DFT results

We ran PET-MAD-S 1.6 (machine-learned potential) on BeZn3TeS3 [R3m] and found that its elastic constant C44 is 31.64 GPa, its Poisson's ratio (Hill average) is 0.281, its longitudinal speed of sound in a polycrystal is 5.161 km/s, its transverse speed of sound in a polycrystal is 2.850 km/s and its elastic Debye temperature is 347.0 K.

When CsSnP [R3m] is calculated with MACE-MPA-0 (machine-learned potential), the elastic constant C44 is 15.83 GPa, the Poisson's ratio (Hill average) is 0.243, the longitudinal speed of sound in a polycrystal is 3.263 km/s, the transverse speed of sound in a polycrystal is 1.902 km/s and the elastic Debye temperature is 194.8 K.

We ran PET-OMAD-S (machine-learned potential) on NbTa3 [P4/mmm] and found that its elastic constant C44 is 23.47 GPa, its Poisson's ratio (Hill average) is 0.436, its longitudinal speed of sound in a polycrystal is 3.639 km/s, its transverse speed of sound in a polycrystal is 1.225 km/s and its elastic Debye temperature is 159.4 K. In the lab, Nb0.25Ta0.75 (alloy, Im-3m) shows a Debye temperature of 260 K.

We ran PET-OMat-S (machine-learned potential) on SrSiAs2 [I-42d] and found that its elastic constant C44 is 16.88 GPa, its Poisson's ratio (Hill average) is 0.329, its longitudinal speed of sound in a polycrystal is 3.920 km/s, its transverse speed of sound in a polycrystal is 1.979 km/s and its elastic Debye temperature is 223.1 K.

We ran PBEsol on HgBiP [R3m] and found that its elastic constant C44 is 8.92 GPa, its Poisson's ratio (Hill average) is 0.325, its longitudinal speed of sound in a polycrystal is 2.108 km/s, its transverse speed of sound in a polycrystal is 1.073 km/s and its elastic Debye temperature is 120.6 K.

We ran PET-OMat-S (machine-learned potential) on ordered Mg0.4Zn0.6 [R-3m] and found that its elastic constant C44 is 21.10 GPa, its Poisson's ratio (Hill average) is 0.332, its longitudinal speed of sound in a polycrystal is 3.992 km/s, its transverse speed of sound in a polycrystal is 2.004 km/s and its elastic Debye temperature is 255.4 K.

We ran PET-OMat-S (machine-learned potential) on TaIr2Ga [I4/mmm] and found that its elastic constant C44 is 77.27 GPa, its Poisson's ratio (Hill average) is 0.364, its longitudinal speed of sound in a polycrystal is 4.490 km/s, its transverse speed of sound in a polycrystal is 2.078 km/s and its elastic Debye temperature is 280.5 K.

When Zr3Rh2AuAl3 [P-62m] is calculated with PBEsol, the elastic constant C44 is 85.38 GPa, the Poisson's ratio (Hill average) is 0.326, the longitudinal speed of sound in a polycrystal is 5.412 km/s, the transverse speed of sound in a polycrystal is 2.752 km/s and the elastic Debye temperature is 354.8 K.

When Al4InP4Sb [I-4] is calculated with PET-MAD-S 1.6 (machine-learned potential), the elastic constant C44 is 50.94 GPa, the highest zone-centre vibration of the computed cell is 415.3 cm⁻¹, the energy of mixing from In5P4Sb and Al5P4Sb in the I-4 structure is 6.759 meV/atom, the Poisson's ratio (Hill average) is 0.263, the Vickers hardness (empirical estimate) is 5.791 GPa and the longitudinal speed of sound in a polycrystal is 5.950 km/s.

We ran PET-MAD-S 1.6 (machine-learned potential) on NaRhS2 [P-3m1] and found that its elastic constant C44 is 33.26 GPa, its Poisson's ratio (Hill average) is 0.265, its longitudinal speed of sound in a polycrystal is 5.320 km/s, its transverse speed of sound in a polycrystal is 3.009 km/s and its elastic Debye temperature is 381.9 K.

When BaRu2GeP [I4mm] is calculated with PET-OMat-S (machine-learned potential), the elastic constant C44 is 37.42 GPa, the Poisson's ratio (Hill average) is 0.247, the longitudinal speed of sound in a polycrystal is 4.132 km/s, the transverse speed of sound in a polycrystal is 2.397 km/s and the elastic Debye temperature is 286.2 K.

We ran MACE-MPA-0 (machine-learned potential) on CaBi2HfO6 [R3] and found that its elastic constant C44 is 32.50 GPa, its Poisson's ratio (Hill average) is 0.341, its longitudinal speed of sound in a polycrystal is 3.952 km/s, its transverse speed of sound in a polycrystal is 1.943 km/s and its elastic Debye temperature is 261.3 K.

When Ba2SrIn4O9 [R32] is calculated with SevenNet-l3i5 (machine-learned potential), the elastic constant C44 is 24.14 GPa, the highest zone-centre vibration of the computed cell is 601.9 cm⁻¹, the Poisson's ratio (Hill average) is 0.330, the longitudinal speed of sound in a polycrystal is 5.000 km/s, the transverse speed of sound in a polycrystal is 2.517 km/s and the elastic Debye temperature is 334.6 K.

We ran r2SCAN on RbYIn2Cl6 [R3] and found that its elastic constant C44 is 4.58 GPa.

We ran PET-OMAD-S (machine-learned potential) on RuPt2Au [P4/mmm] and found that its elastic constant C44 is 76.17 GPa, its Poisson's ratio (Hill average) is 0.344, its longitudinal speed of sound in a polycrystal is 4.285 km/s, its transverse speed of sound in a polycrystal is 2.089 km/s and its elastic Debye temperature is 283.0 K.

When AuRhIn2 [P4/mmm] is calculated with SevenNet-0 (machine-learned potential), the elastic constant C44 is 17.54 GPa, the Poisson's ratio (Hill average) is 0.453, the longitudinal speed of sound in a polycrystal is 3.302 km/s, the transverse speed of sound in a polycrystal is 0.964 km/s and the elastic Debye temperature is 123.4 K.